Simulation summary

HfZrO4 (hafnium zirconate) (Pc, #7), F-W pair (F_O–W_Hf), polar orthorhombic phase, Hf and Zr in alternate (001) planes, charge -1, spin 1, on the O site with 2 Hf and 1 Zr at a mean 2.11 Å, about C1 symmetry, nucleus: Zr with 7 O at 2.07 to 2.34 Å and 1 W at 2.81 Å, 2.81 Å from the atom with the most spin; PBEsol on HSE06 geometries (remark: hardly checked against measurements for such a metal; the isotropic part lacks core polarization); anisotropic component (A∥ − A_iso)/2 of the ⁹¹Zr hyperfine tensor 1.03 MHz
rupture of the Si–N linkage of Si(NHSiH3)F2–NHSiH3 (a molecular model of silicon nitride) on reaction with the F⁻ ion in water, 3 additional explicit waters, etchant concentration 1 mol/L, associative mechanism, alternative to the lowest-energy path located; DLPNO-CCSD(T)/CBS//B3LYP-D4 plus ωB97M-V/SMD solvation (remark: this method missed its lab check; ωB97M-V's Si-N barriers are far below those from measured etch rates); effective activation Gibbs energy at 25 °C (maximum rise above the lowest preceding minimum, reactants included) 70.5 kJ/mol
monoclinic hafnium(IV) oxide (P21/c, #14), Ca-Ta pair (Ca_Hf–Ta_Hf), charge 0, spin 1/2, about C1 symmetry, nucleus: Ta with 7 O at 1.87 to 2.24 Å, part of the defect, 3.85 Å from the atom with the most spin; DD-PBE0 on HSE06 geometries (remark: transition-metal guests' couplings missed their lab check; this charge is never the stable one; the isotropic part lacks core polarization); anisotropic hf constant b(¹⁸¹Ta) (defined by A∥ = a + 2b) 0.11 MHz
perovskite-structured NaTaO3, (111) layer biaxially strained by -2%, P21/c space group; r²SCAN+rVV10 (remark: not checked against measurements); VBM O fraction 0.98; Ta-projected weight of the conduction band edge 0.94; O-projected weight of the conduction band edge 0.05
3C-SiC (F-43m), W on Si's site, 3C polytype, charge +1, spin 1/2, about D2d symmetry, nucleus: Si with 4 C at 1.87 to 1.90 Å, 3.13 Å from the atom with the most spin, mean of 8 alike; DD-PBE0 on HSE06 geometries; Voronoi spin population of the atom 0.018 electrons
O vacancy capturing one H in amorphous In-Ge-O (In:Ge = 5:1), charge state 0, H bonded to two In atoms (1.93 and 2.05 Å), closest O 2.76 Å away from H; DFT-r2SCAN (remark: a learned potential made the glass); net atomic charge of H from Bader analysis -0.49 e
a Ga vacancy near the interface of Al2O3 on In0.5Ga0.5As(110), 1.0 Å into the In0.5Ga0.5As from interface 1, the upper (110) face of In0.5Ga0.5As against Al2O3, at a site bonded to 3 As + 1 O; TASK (remark: one site in one model; the defect moves or rebonds away from this site; includes a wider rearrangement of the stack; not converged with the cell's size; the same calculation in HSE06 missed its lab check); thermodynamic charge transition level ε(+1/-1) referenced to the In0.5Ga0.5As valence band maximum 0.05 eV
aqueous-phase reaction of HF with SiF3-SiH2SiH3 (Si cluster model) that breaks the Si-Si bond, plus 3 explicit H2O, etchant conc. 1 M, proceeding associatively; ωB97M-V/C-PCM//B3LYP-D4 (remark: this method missed its lab check); Gibbs energy change ΔG for forming the prereaction complex from the separated reactants at 25 °C 28.3 kJ/mol; ΔG(separated reactants → TS1) for Si-F formation with 2 H transfers at 25 °C 33.4 kJ/mol; free energy of the adduct intermediate relative to the isolated reactants at 25 °C 19.7 kJ/mol; G(TS2) − G(separated reactants) for Si–Si cleavage with H transfer at 25 °C 104.2 kJ/mol; G(product complex) − G(separated reactants) at 25 °C -95.4 kJ/mol